Simulation summary

[r2SCAN+U+rVV10] rhombohedral MnO2 (manganese dioxide) (space group R-3m, rhombohedral): magnetic polarization J = 1.01 T
[DFT-r2SCAN] Y5Pt2O12 (space group C2/m): magnetic polarization J = 0.046 T, Fermi-level spin polarization = -91 %
[DFT-r2SCAN] tetragonal AgNiSr2N (space group P4/mmm, tetragonal): magnetic polarization J = 0.041 T, Fermi-level spin polarization = -1 %
[DFT-r2SCAN] monoclinic Ru5MnNb4 (space group C2/m, monoclinic): magnetic polarization J = 0.21 T, Fermi-level spin polarization = -15 %
[r2SCAN+U] monoclinic Ca2Mn2Si4O11(OH)4·2H2O (space group C2, monoclinic): magnetic polarization J = 0.28 T
[DFT-r2SCAN] La3MgIn3 (space group C2/m): magnetic polarization J = 0.029 T, Fermi-level spin polarization = 34 %
[DFT-r2SCAN] tetragonal Mg4YCa3 (space group P4/mmm, tetragonal): magnetic polarization J = 0.018 T, Fermi-level spin polarization = -5 %
[r2SCAN+U+rVV10] triclinic Cr2XeF10 (space group P-1, triclinic): magnetic polarization J = 0.12 T
[r2SCAN+rVV10] Tl3PuBr8 (space group C222): magnetic polarization J = 0.11 T, Fermi-level spin polarization = 37 %
[r2SCAN+rVV10] trigonal Mn2NiTe6 (space group P-31m, trigonal): magnetic polarization J = 0.34 T, Fermi-level spin polarization = 59 %
[r2SCAN+rVV10] Cs4PaNp3S12 (space group Im-3m): magnetic polarization J = 0.12 T, Fermi-level spin polarization = 100 %
[r2SCAN+rVV10] orthorhombic PuPb2TlCl8 (space group Pmmm, orthorhombic): magnetic polarization J = 0.17 T
[DFT-r2SCAN] cubic MnMoNb2 (space group Fm-3m, cubic): magnetic polarization J = 0.12 T, Fermi-level spin polarization = -44 %
[r2SCAN+rVV10] triclinic C16H20Cl2CuN8O6 (space group P-1, triclinic): magnetic polarization J = 0.024 T
[r2SCAN+rVV10] CuSnH2F8 (space group P-1): magnetic polarization J = 0.087 T
[DFT-r2SCAN] orthorhombic NiMn3P2 (space group Pmc21, orthorhombic): magnetic polarization J = 0.77 T, Fermi-level spin polarization = 65 %
[r2SCAN+rVV10] cubic EuNaCs2Cl6 (space group Fm-3m, cubic): magnetic polarization J = 0.23 T
[r2SCAN+U] tetragonal CoCuF4 (space group I4/mcm, tetragonal): magnetic polarization J = 0.37 T
[DFT-r2SCAN] orthorhombic GaRh6Ni5 (space group Immm, orthorhombic): magnetic polarization J = 0.69 T, Fermi-level spin polarization = -48 %
[DFT-r2SCAN] tetragonal Pt2RhFe (space group I4/mmm, tetragonal): magnetic polarization J = 1.04 T, Fermi-level spin polarization = -7 %
[DFT-r2SCAN] tetragonal Pt12Mn3W (space group P4/mmm, tetragonal): magnetic polarization J = 0.70 T, Fermi-level spin polarization = 15 %
[r2SCAN+rVV10] hexagonal TiCe3Sb5 (space group P63/mcm, hexagonal): magnetic polarization J = 0.14 T, Fermi-level spin polarization = 43 %
[DFT-r2SCAN] tetragonal NiCo4Sc5 (space group P4/mmm, tetragonal): magnetic polarization J = 0.093 T, Fermi-level spin polarization = 26 %
[r2SCAN+U] monoclinic RuNiCaO6 (space group C2, monoclinic): magnetic polarization J = 0.22 T, Fermi-level spin polarization = 100 %
[DFT-r2SCAN] tetragonal Ir2NiMgB (space group P4/mmm, tetragonal): magnetic polarization J = 0.17 T, Fermi-level spin polarization = -63 %
[DFT-r2SCAN] VNiPt4 (space group Cmmm): magnetic polarization J = 0.14 T, Fermi-level spin polarization = -40 %
[DFT-r2SCAN] hexagonal Gd3LiSiS7 (space group P63, hexagonal): magnetic polarization J = 0.33 T
[DFT-r2SCAN] tetragonal Al4ZnNi15 (space group P4/mmm, tetragonal): magnetic polarization J = 0.27 T, Fermi-level spin polarization = -59 %
[DFT-r2SCAN] orthorhombic Ga4Zn9Ti11 (space group Cmmm, orthorhombic): magnetic polarization J = 0.022 T, Fermi-level spin polarization = 5 %
[DFT-r2SCAN] monoclinic EuYAl6B8O24 (space group C2, monoclinic): magnetic polarization J = 0.19 T
[DFT-r2SCAN] monoclinic IrLa2CaO6 (space group P21/c, monoclinic): magnetic polarization J = 0.085 T
[r2SCAN+U] triclinic NpBaLiF8 (space group P1, triclinic): magnetic polarization J = 0.14 T